At the DFT-PBE level, layered LiCoO2 in R-3m (+0.5% uniaxial strain along [0001]) shows an elastic strain energy of 0.070 meV per atom and a σ (uniaxial, tension positive) of 0.984 GPa.
At the SevenNet-l3i5 (machine-learned potential) level, orthorhombic NiFe3B4 in Imm2, No. 44 (biaxial ε_∥ = +2.4%, (010) plane) shows an elastic strain energy of 6.432 meV per atom and a mean biaxial stress (tension positive) of 5.001 GPa.
At the Stillinger-Weber (force field) level, an atomically thin sheet of MoWS4 (+1.5% in-plane biaxial strain) shows an elastic strain energy of 5.510 meV per atom and an average in-plane stress σ_2D (+ tensile, − compressive) of 2.014 N/m.
According to SevenNet-0 (machine-learned potential), rhombohedral Sb (biaxial ε_∥ = +1%, (0001) plane) has an elastic strain energy of 1.174 meV per atom and a mean biaxial stress (tension positive) of 0.566 GPa.
According to PET-OMat-S (machine-learned potential), rhombohedral Cd2GeSiO6 in R3, No. 146 (uniaxial strain ∥ [0001]: +2.4%) has an elastic strain energy of 3.648 meV per atom and a σ (uniaxial, tension positive) of 4.302 GPa.
At the PW91 level, Sn4CuAu3 in P-3m1 (+1% biaxial strain in the (0001) plane) (remark: doubtful: it includes the strain energy of another functional's geometry) shows an elastic strain energy of 1.095 meV per atom.
At the PBE+D3 level, trigonal GaInP2 in P3m1, No. 156 (biaxial ε_∥ = -0.8%, (0001) plane) shows an elastic strain energy of 1.416 meV per atom and a mean biaxial stress (tension positive) of -1.235 GPa.
At the MACE-MPA-0 (machine-learned potential) level, monoclinic Ta2ScYO8 in C2, No. 5 (biaxial ε_∥ = +1.5%, (001) plane) shows an elastic strain energy of 3.392 meV per atom and a mean biaxial stress (tension positive) of 2.897 GPa.
According to DFT-PBEsol, an atomically thin sheet of BiSbSe2Te (uniaxial strain of +1% parallel to the shortest primitive vector) has an elastic strain energy of 0.527 meV per atom and a uniaxial stress (tension positive) of 0.567 N/m.
According to GFN1-xTB (tight binding), alpha-Si3N4 (biaxial ε_∥ = -1.5%, (0001) plane) has an elastic strain energy of 5.688 meV per atom and a mean biaxial stress (tension positive) of -5.343 GPa.
According to GFN1-xTB (tight binding), orthorhombic NiCo2Si6 in Immm, No. 71 (+1.5% strain along the [001] axis, no transverse cell relaxation) has an elastic strain energy of 2.014 meV per atom and a σ (uniaxial, tension positive) of 2.770 GPa.
According to GFN1-xTB (tight binding), InGa5N6 in P3m1 (+1.5% biaxial strain in the (0001) plane) has an elastic strain energy of 3.603 meV per atom and a mean biaxial stress (tension positive) of 2.763 GPa.